First-principles data

crystal & symmetry & case & theory & remark & result \\
\hline
α-Al$_2$O$_3$ & - & Cl–H defect pair (Cl$_{\mathrm{O}}$–H$_{\mathrm{i}}$), in the q = 0 charge state & DFT-r2SCAN & such values missed their lab check & initial-state O 1s BE shift vs. the perfect crystal (avg. of 2 atoms, 3.5 Å from defect center) -0.29 eV; initial-state ΔBE(O 1s) vs. defect-free crystal (single atom at r = 3.7 Å from defect center) 0.27 eV; initial-state ΔBE(O 1s) vs. defect-free crystal (single atom at r = 4.6 Å from defect center) 0.22 eV; initial-state ΔBE(O 1s) vs. defect-free crystal (single atom at r = 5.4 Å from defect center) 0.32 eV \\
InGaZnO$_4$ & P2/m, monoclinic & Al–O defect pair (Al$_{\mathrm{Ga}}$–O$_{\mathrm{i}}$), Ga/Zn row ordering, q = -2 & DFT-r2SCAN & such values missed their lab check & initial-state ΔBE(O 1s) vs. defect-free crystal (single atom at r = 0.9 Å from defect center) -1.81 eV; initial-state ΔBE(O 1s) vs. defect-free crystal (single atom at r = 1.9 Å from defect center) -2.12 eV; initial-state ΔBE(O 1s) vs. defect-free crystal (single atom at r = 2.2 Å from defect center) -0.49 eV; oxygen 1s initial-state core-level shift (CLS) in binding energy with respect to the pristine crystal, for the one atom with the lower value among 2 inequivalent types 3.0 Å from the center of the defect -1.22 eV; O 1s BE(defective) − BE(pristine), initial state only, single atom, higher-valued of 2 kinds of site at 3.0 Å from the defect centre -0.77 eV; initial-state chemical shift of the oxygen 1s binding energy, referenced to the perfect host, for the atom with the 3rd highest value among 3 distinct kinds located 3.2 Å from the centre of the defect -1.45 eV \\
monoclinic HfO$_2$ & - & S–vacancy defect pair (S$_{\mathrm{O}}$–v$_{\mathrm{O}}$), defect charge +2, O site with CN = 3, host d(O–Hf) = 2.04–2.14 Å & DFT-r2SCAN & such values missed their lab check & oxygen 1s initial-state core-level shift (CLS) in binding energy with respect to the pristine crystal, for the one atom with the lower value among 2 inequivalent types 3.6 Å from the center of the defect 0.54 eV; O 1s BE(defective) − BE(pristine), initial state only, single atom, higher-valued of 2 kinds of site at 3.6 Å from the defect centre 0.82 eV; oxygen 1s initial-state core-level shift (CLS) in binding energy with respect to the pristine crystal, for the one atom with the lower value among 2 inequivalent types 3.7 Å from the center of the defect 0.53 eV; O 1s BE(defective) − BE(pristine), initial state only, single atom, higher-valued of 2 kinds of site at 3.7 Å from the defect centre 0.61 eV; initial-state ΔBE(O 1s) vs. defect-free crystal (single atom at r = 3.9 Å from defect center) 0.63 eV; initial-state ΔBE(O 1s) vs. defect-free crystal (single atom at r = 4.0 Å from defect center) 0.42 eV \\
ordered Hf$_{0.5}$Zr$_{0.5}$O$_2$ & Pc, monoclinic & C–F defect pair (C$_{\mathrm{O}}$–F$_{\mathrm{O}}$), polar orthorhombic phase, alternating Hf and Zr (001) planes, charge state -3, at the O site coordinated by 2 Hf (2.12–2.24 Å) and 2 Zr (2.15–2.26 Å) and the O site coordinated by 2 Hf (2.04–2.13 Å) and 1 Zr (2.17 Å) & DFT-r2SCAN & such values missed their lab check & initial-state ΔBE(O 1s) vs. defect-free crystal (single atom at r = 1.9 Å from defect center) -0.32 eV; initial-state ΔBE(O 1s) vs. defect-free crystal (single atom at r = 2.0 Å from defect center) -0.42 eV; initial-state ΔBE(O 1s) vs. defect-free crystal (single atom at r = 2.9 Å from defect center) -0.69 eV; initial-state ΔBE(O 1s) vs. defect-free crystal (single atom at r = 3.3 Å from defect center) -0.30 eV; initial-state ΔBE(O 1s) vs. defect-free crystal (single atom at r = 3.4 Å from defect center) -0.36 eV; initial-state ΔBE(O 1s) vs. defect-free crystal (single atom at r = 3.8 Å from defect center) -0.38 eV \\
quartz (SiO$_2$) & P3$_2$21, trigonal & missing O atom, in the q = +2 charge state & DFT-r2SCAN & such values missed their lab check & initial-state O 1s BE shift vs. the perfect crystal (avg. of 2 atoms, 1.8 Å from defect center) 1.92 eV; initial-state ΔBE(O 1s) vs. defect-free crystal (single atom at r = 1.9 Å from defect center) 1.84 eV; oxygen 1s initial-state core-level shift (CLS) in binding energy with respect to the pristine crystal, for the one atom with the lower value among 2 inequivalent types 3.3 Å from the center of the defect 1.29 eV; O 1s BE(defective) − BE(pristine), initial state only, single atom, higher-valued of 2 kinds of site at 3.3 Å from the defect centre 3.96 eV; initial-state ΔBE(O 1s) vs. defect-free crystal (single atom at r = 3.5 Å from defect center) 2.79 eV; initial-state ΔBE(O 1s) vs. defect-free crystal (single atom at r = 3.7 Å from defect center) 2.78 eV \\
monoclinic ZrO$_2$ & P2$_1$/c, monoclinic & N dopant on an O site, defect charge -1, O site with CN = 4, host d(O–Zr) = 2.15–2.27 Å & DFT-r2SCAN & such values missed their lab check & initial-state ΔBE(O 1s) vs. defect-free crystal (single atom at r = 2.6 Å from defect center) -0.29 eV; initial-state O 1s BE shift vs. the perfect crystal (avg. of 3 atoms, 2.7 Å from defect center) -0.20 eV; initial-state ΔBE(O 1s) vs. defect-free crystal (single atom at r = 2.8 Å from defect center) -0.20 eV; initial-state O 1s BE shift vs. the perfect crystal (avg. of 3 atoms, 3.0 Å from defect center) -0.19 eV; initial-state ΔBE(O 1s) vs. defect-free crystal (single atom at r = 3.3 Å from defect center) -0.21 eV; initial-state ΔBE(O 1s) vs. defect-free crystal (single atom at r = 3.6 Å from defect center) -0.21 eV \\
ZnO & - & Ta dopant on a Zn site, in the q = +3 charge state & DFT-r2SCAN & such values missed their lab check & oxygen 1s initial-state core-level shift (CLS) in binding energy with respect to the pristine crystal, for the one atom with the lower value among 2 inequivalent types 1.9 Å from the center of the defect 2.12 eV; initial-state O 1s core-level binding energy shift relative to the pristine crystal, averaged over 3 atoms at 1.9 Å from the defect center (higher value of 2 inequivalent site types at that distance) 2.20 eV; initial-state ΔBE(O 1s) vs. defect-free crystal (single atom at r = 2.2 Å from defect center) 1.63 eV \\
monoclinic Ga$_2$O$_3$ & - & F–vacancy defect pair (F$_{\mathrm{O}}$–v$_{\mathrm{O}}$), defect charge +1, O site with CN = 3, host d(O–Ga) = 1.84–1.94 Å & DFT-r2SCAN & such values missed their lab check & initial-state ΔBE(O 1s) vs. defect-free crystal (single atom at r = 2.4 Å from defect center) 0.36 eV; initial-state ΔBE(O 1s) vs. defect-free crystal (single atom at r = 2.5 Å from defect center) 0.51 eV; initial-state ΔBE(O 1s) vs. defect-free crystal (single atom at r = 3.0 Å from defect center) 0.56 eV; initial-state ΔBE(O 1s) vs. defect-free crystal (single atom at r = 3.3 Å from defect center) 0.44 eV; initial-state O 1s core-level binding energy shift relative to the defect-free crystal for an atom 3.7 Å from the defect center (4th highest value among 4 inequivalent site types at that distance) 0.37 eV; initial-state chemical shift of the oxygen 1s binding energy, referenced to the perfect host, for the atom with the 3rd highest value among 4 distinct kinds located 3.7 Å from the centre of the defect 0.44 eV \\